{"compound": "aqueous [Cr(C3H2O4)2(H2O)2]⁻", "system": "octahedral, quartet, ligand bound by 4 carboxyl O; ligand, in any protonation state: malonate", "method": "ωB97M-V/SMD//B3LYP-D4 with no outer waters", "Cr partial atomic charge (IAO) [e]": 1.50, "mean intrinsic atomic orbital charge per malonate ligand [e]": -1.41, "mean IAO partial charge on the H₂O ligands [e]": 0.16, "IAO partial charge of the most positively charged hydrogen atom [e]": 0.440, "spin population on Cr": 2.91}